Computed values

CoSi(110)–Au(111) interface; r2SCAN+rVV10; work of separation W_sep: 2.38 J/m^2; work of adhesion (capped at twice the metal surface energy): 2.38 J/m^2; contact angle θ: 19 degrees; interlayer distance at the interface: 1.65 angstrom
Ba2PCl(10-14)/InAs(110); r2SCAN+rVV10; work of separation W_sep: 0.65 J/m^2; shortest interatomic distance across the interface: 2.61 angstrom; interfacial dipole energy: -2.00 eV
Pnnm FeSe2(101) on I-4 ZnGa2Te4(100); r2SCAN+rVV10; work of separation W_sep: 0.42 J/m^2; shortest interatomic distance across the interface: 2.58 angstrom; interfacial dipole energy: 0.37 eV
AlInP2(112) [zincblende (110)]/AlInN2(100) [wurtzite (11-20)]; r2SCAN+rVV10; work of separation W_sep: 1.53 J/m^2; shortest interatomic distance across the interface: 1.75 angstrom; interfacial dipole energy: 0.81 eV
ZnGeO3(0001)/TiS2(0001); r2SCAN+rVV10; work of separation W_sep: 0.44 J/m^2; shortest interatomic distance across the interface: 2.68 angstrom; interfacial dipole energy: 0.34 eV
P63/mmc Ti3Al(0001) on Fm-3m CaF2(111); r2SCAN+rVV10 (remark: this method failed a lab check: work of separation); work of separation W_sep: 0.96 J/m^2
WO3(010)–Ag(111) interface; r2SCAN+rVV10 (remark: this method failed a lab check: a work of adhesion's change between two substrates); work of separation W_sep: 0.63 J/m^2; work of adhesion (capped at twice the metal surface energy): 0.63 J/m^2; contact angle θ: 120 degrees
P4/nmm AgLaOS(102) on Fm-3m Mg2Sn(111); r2SCAN+rVV10; work of separation W_sep: 1.11 J/m^2; shortest interatomic distance across the interface: 1.97 angstrom; interfacial dipole energy: -0.46 eV